Computed values

r2SCAN run on Fe3Co2Pt6Ni [Amm2], at 3 GPa finished: calculated energy band gap = 0.00 eV